DFT results

the gas-phase dissociative electron attachment e⁻ + InHMeCl → InMeCl + H⁻ was studied in PBE0-D3(BJ)//ωB97X-D3(BJ) (remark: not checked against measurements), where its thermochemical onset at 0 K equals 2.17 eV.
Within transition-state theory on r2SCAN+rVV10, the reaction RuCp2 → C10H9Ru* + H* (by C-H scission, and then H2O leaves to the gas, taking the surface's OH with it; RuCp2 = bis(cyclopentadienyl)ruthenium) on Cu2O(100) with 5.6 bridging OH/nm² (model of native copper oxide) (at a gas pressure of 10 Pa, in a 1.43 nm² simulation cell) (remark: this method missed its lab check on sticking probabilities; a lower path may exist) is found to have an Arrhenius activation energy referenced to the adsorbed state at 250 °C of 1.39 eV, a base-10 logarithm of the Arrhenius A factor for reaction from the adsorbed precursor state in s⁻¹ at 250 °C of 12.8, a log10 of the surface reaction rate constant relative to the adsorbed state, k in s⁻¹, T = 250 °C of -0.6, a log10 of the back-reaction rate constant in s⁻¹ at 250 °C of 10.1 and a log10 of the reaction probability at 250 °C of -9.3.
Within LAK on r2SCAN geometries, an O atom (bonded to 1 In and 2 Ga; 3.95 Å from the defect) at interstitial H (charge -1; as H on metal; nearest metals In at 1.8 Å, In at 2.1 Å, Zn at 2.6 Å, Ga at 3.1 Å and In at 3.2 Å) in amorphous In-Ga-Zn oxide (In:Ga:Zn = 3:1:2) (remark: such values missed their lab check; a learned potential made the glass; usually not the lowest form at this charge) is found to have a ¹⁷O quadrupolar coupling constant C_Q of 4.49 MHz.
Within rev-vdW-DF2, MoF6* → MoF5* + F* on Si-terminated tetragonal MoSi2(112) with 16.9 preadsorbed Si atoms/nm² (supercell area of 1.24 nm²) (remark: this method missed its lab check on clean surfaces' barriers; the layer has a lower arrangement that the search missed; the surface itself rearranges; counts from the reactant's rearranged layer; only an estimate, as no saddle converged; further bonds break past the saddle) is found to have an Ea,app (from the gas-phase reactant) of -2.19 eV.
monoclinic (P21/c) HfO2 with Mg on 3.12% of the cation sites and compensating vacancies on 1.56% of the O sites (clamped to the polar phase's (111) plane at -2% biaxial strain, in its own lowest orientation, one quasi-random Hf31MgO63 cell) was studied in r2SCAN (remark: not checked against measurements; the monoclinic phase is strongly distorted), where its tr(ε^S)/3 (static, relative) equals 20.3, its static relative permittivity perpendicular to the film, strain fixed, long axis ~55° and twofold axis ~55° from the normal, normal in its acute angle equals 19.5, its tr(ε∞)/3 equals 4.48, its minimum principal static dielectric constant (clamped, constant strain) equals 14.7, its intermediate principal value of the clamped static dielectric tensor equals 19.8 and its maximum principal value of the clamped static dielectric tensor (constant strain) equals 26.2.
the gas-phase reaction Al(CH3CH(CH2)CH3)2I → Al(CH3CH(CH2)CH3)(CH3)I + CH3CHCH2 was studied in ωB97M(2)//PBE0-D3(BJ) (remark: the same calculation in ωB97M-V missed its lab check on main-group barriers), where its ΔH‡ at 298 K for one step equals 154.0 kJ/mol.
Nb2B3 (Cmcm) was studied in LAK (remark: not checked against measurements), where its combined area of the spin-up and spin-down Fermi surfaces equals 28.3 Å⁻², its ⟨vF⟩ equals 7.12 ×10⁵ m/s and its N(EF) equals 0.270 states/(eV atom).
Within a collision-limit estimate on PBE0-D3(BJ), the gas-phase reaction CdI → Cd + I (remark: not checked against measurements) is found to have a maximum possible log10 k∞ at 200 °C, k∞ in s⁻¹ of 1.6, a maximum possible log10 k∞ at 300 °C, k∞ in s⁻¹ of 3.7 and a maximum possible log10 k∞ at 400 °C, k∞ in s⁻¹ of 5.2.
A Si atom (bonded to 1 O at 1.72 Å and 2 Si at 2.44 Å; 0.0 Å from the defect's centre; at the Si/SiO2 interface at the channel's upper face) at a Si dangling bond (backed by two Si and one O) (charge -1; at the Si/SiO2 interface at the channel's upper face) in a stack of dielectric stack of HfO2 on nitrided SiO2 on the (001) surface of silicon was studied in HSE06 (remark: one small model of the interface), where its ground-state intrinsic atomic orbital (IAO) charge on the silicon atom equals 0.24 e.
the reaction CH3CH2CH2* → CH3CHCH2* + H* on Mo(321) was studied in optB88-vdW//rev-vdW-DF2 (remark: the same calculation in rev-vdW-DF2 missed its lab check), where its intrinsic activation energy of the surface step, from the adsorbed reactant equals 0.19 eV.
Within rev-vdW-DF2//r2SCAN+rVV10, Ni(acac)2 adsorbed on α-cristobalite SiO2(101) with 4.9 single silanols per nm² (adsorbed without dissociation, 0.61/nm²) (remark: the same calculation in r2SCAN+rVV10 missed its lab check) is found to have an adsorption energy (negative if bound) of -1.28 eV.
the gas-phase reaction Si(CH3)2(N(CH3)2)2 + SiF(OH)(OSiH3)2 → Si(CH3)2(N(CH3)2)(OSiF(OSiH3)2) + HN(CH3)2 (second reactant: a molecular model of a silanol beside a fluoride; surface modeled: silica) was studied in ωB97X-D3(BJ), where its first reactant's reacting Si–N bond length equals 1.73 Å, its Mayer bond index for the Si-N bond that reacts in the first reactant equals 1.09, its Hirshfeld stockholder charge of the first reactant's silicon atom equals 0.43 e, its length of the reacting H–O bond in the second reactant equals 0.96 Å and its second-reactant Mayer bond order for the H–O bond that undergoes reaction equals 0.93.
Within RPBE on r2SCAN geometries, an W atom occupying an Ta site in amorphous Ta4N (average over sites) (remark: not checked against measurements; a learned potential made the glass; sites were chosen for an easy hop of the host's atom) is found to have an Em into a neighbouring V_Ta of 1.21 eV.
Within HSE06 + Boltzmann transport with a constant mean free path, SrPtIn4 (Cmcm) (geometry optimized at the r²SCAN level, axis convention a < c < b) (remark: not checked against measurements) is found to have an orbital MR (B ⊥ I, Bλ = 100 T nm, three-axis average) of 3.4 %, an orbital MR (B ⊥ I, Bλ = 1000 T nm, three-axis average) of 63 %, a longitudinal orbital magnetoresistance Δρ/ρ at Bℓ = 100 T nm, averaged over three axes of 1.2 % and a longitudinal orbital magnetoresistance Δρ/ρ at Bℓ = 1000 T nm, averaged over three axes of 19 %.
Within harmonic transition-state theory on r2SCAN+rVV10//rev-vdW-DF2, the reaction (Cp)* → cyclo[CCHCHCHCH]* + H* on Ir(211) (remark: the same calculation in rev-vdW-DF2 missed its lab check on barriers) is found to have a log10 of the rate constant of the forward reaction in s⁻¹ at 200 °C of 3.8, a log10 of the rate constant of the forward reaction in s⁻¹ at 300 °C of 5.5, a log10 of the rate constant of the forward reaction in s⁻¹ at 400 °C of 6.7 and a log10(k_rev/s⁻¹) at 300 °C, per site at unit coverages of 3.1.
The reaction Al(HCOO)2* + F* → Al vacancy + AlF(HCOO)2(g) at a top Al atom (originally bonded to 2 O and 2 F) on amorphous Al2O3 surface with an F coverage of 7.2 nm⁻² (1.11 nm² supercell) was studied in HSE06-D3(BJ)//r2SCAN+rVV10 (remark: not checked against measurements; a state may be metastable; one patch of a glass that a learned potential made; the surface is metastable, as it has a lower form), where its energy to desorb the etch product equals 3.19 eV.
Within PBEsol ΔSCF on HSE06+D3(BJ) geometries, an O atom (bonded to 3 Al at 1.75 to 1.86 Å; 0.8 Å into the amorphous Al2O3 from the interface) in a stack of a-Al2O3/SnO(001) (remark: atoms' shifts narrowly missed their lab check; one small model of the interface; includes this model's interface dipole) is found to have an O 1s chemical shift from the average binding energy in the bulk-like region of the SnO of 1.36 eV, an initial-state shift ΔEB of the O 1s level relative to its mean in the interior of the SnO of -0.20 eV and a final-state part of the O 1s CLS (vs. SnO interior mean) of 1.56 eV.
An H atom (neighbours Zn at 1.75 Å (which has 4 O), In at 2.10 Å (4 O); nearest O at 2.29 and 2.43 Å) at interstitial H (charge 0; as H on metal; nearest metals Zn at 1.7 Å, In at 2.1 Å, In at 3.0 Å, In at 3.1 Å and In at 3.2 Å) in amorphous In-Zn-O with In:Zn = 5:1 was studied in HSE06 on r2SCAN geometries (remark: a learned potential made the glass; the structure isn't a minimum in HSE06; this form is never the stable one in HSE06), where its s contribution to the local spin moment in the PAW sphere equals 0.185 electrons.
Al(N(CH3)2)2* + ScI3* → Al(N(CH3)2)2I* + ScI2* on the Al/Sc-terminated Al3Sc(111) surface was studied in r2SCAN+rVV10//rev-vdW-DF2 (remark: the same calculation in rev-vdW-DF2 missed its lab check), where its ETS − EIS, with the reactants adsorbed separately as the initial state equals 0.98 eV.
Heusler Cu2HfAl (Fm-3m) was studied in RPBE (remark: not checked against measurements), where its combined area of the spin-up and spin-down Fermi surfaces equals 25.3 Å⁻², its ⟨vF⟩ equals 7.57 ×10⁵ m/s and its N(EF) equals 0.319 states/(eV atom).
the gas-phase dissociative ionization e⁻ + RuH2Cl2 → RuH2Cl⁺ (rearranged) + Cl + 2 e⁻ was studied in CCSD(T)//ωB97X-D3(BJ) (remark: not checked against measurements; a ground state's spin is unsure), where its thermochemical onset at 0 K equals 11.97 eV.
the gas-phase reaction SiHBr3 → SiHBr2 + Br was studied in a collision-limit estimate on ωB97M-V//PBE0-D3(BJ) (remark: not checked against measurements), where its maximum possible log10 k∞ at 200 °C, k∞ in s⁻¹ equals -23.8, its maximum possible log10 k∞ at 300 °C, k∞ in s⁻¹ equals -16.7 and its maximum possible log10 k∞ at 400 °C, k∞ in s⁻¹ equals -11.6.
Within r2SCAN, interstitial Si (Si_i) in TaSi2 (P6222) is found to have a defect relaxation volume (243-site supercell) of 18.3 Å^3 and a shortest defect–Si distance of 2.22 Å.
Interstitial F in TaC (Fm-3m) (most stable site, F takes a site of C and pushes that atom out, F next to 6 Ta and 4 C, host C displaced off the lattice sites, F taken from HF with release of H2) was studied in PBEsol on rescaled r2SCAN geometries (remark: not checked against measurements), where its E_sol (no ZPE) equals 5.68 eV and its zero-point-corrected dissolution energy (zero-point term from r²SCAN) equals 5.62 eV.